Calculated properties

* Ti3Co3Si2Ge in P-6: GGA-PBE D(E) averaged from about 0.4 eV below to about 0.4 eV above E$_F$ 0.770 states/eV per atom, spin polarisation near the Fermi level 2.68 %, max. atomic spin moment m$_s$ 0.139 μB, mixing enthalpy with respect to P31m TiCoGe and P31m TiCoSi -7.138 meV atom⁻¹
* Pt4S2Se3Te3 in P3m1, Cl substituting for S (site 1 of 2), 16.7% Cl: r²SCAN+D3(BJ) lattice parameter a 3.818 angstrom, lattice parameter c 20.82 angstrom, average distance from the dopant site to its 3 nearest neighbors 2.656 angstrom, ΔV$_{atom}$/V$_{atom}$ 0.922 %
* quaternary Heusler CoFeRuSi: MACE-MPA-0 (machine-learned potential) formation energy per atom -0.32 eV/atom
* NiAs-type CuSn, (10$\bar{1}$0) face, 10.7 Å thin film: DFT-LDA calculated VBM–CBM gap 0.00 eV
* hexagonal CCaFKO$_3$ in P$\bar{6}$m2, No. 187, (11$\bar{2}$0) face, 12.9 Å thin film: r²SCAN+D3(BJ)-ATM IP 6.03 eV
* hcp gold, neutral B at an interstitial site, 36-site supercell: r²SCAN D(E) averaged from about 0.4 eV below to about 0.4 eV above E$_F$ 0.264 states/eV per atom
* monoclinic Hf$_2$S$_5$Se$_3$Zr$_2$ in Cm, No. 8, freestanding sheet, 1-layer: PBE+D3(BJ) directional harmonic mean hole mass ⟨1/m$_h$*⟩⁻¹ 0.199 m_e
* monoclinic ordered Sn$_{0.2}$Si$_{0.3}$Ge$_{0.5}$ in Cm, No. 8: r²SCAN calculated widest gap in the density of states around E$_F$ 0.275 eV, calculated gap between the highest occupied and lowest unoccupied levels 0.275 eV